Formula & Space group & Functional & Remark & Result \\
\hline
K2GeClBr3 & Immm & AM05 & - & mean atomic volume 34 Å³/atom \\
Ti$_{4}$NbMo$_{3}$C$_{4}$ (titanium niobium molybdenum carbide) & R3m, #160 & vdW-DF-cx & doubtful: it includes the strain energy of another functional's geometry & formation energy from the elements -0.5 eV atom⁻¹ \\
RbH (rubidium hydride) & R3m, #160 & r²SCAN & - & wavenumber of the lowest-lying optical phonon at the Brillouin zone centre (negative if imaginary) 47.27 cm-1; average ε$_{∞}$ 2.655; n$_{avg}$ (long-wavelength limit, mean over directions) 1.630; birefringence n$_{∥}$ − n$_{⊥}$ relative to the optic axis 0.013 \\
BaCuGe3 & I4mm & GGA-PBEsol & - & density ρ 6.798 g/cm³; average distance from each atom to its closest neighbor 2.670 angstrom; lattice parameter along the a axis 4.502 angstrom; c-axis length 10.09 angstrom; average Ba-site bond length (18 nearest neighbors) 3.447 angstrom \\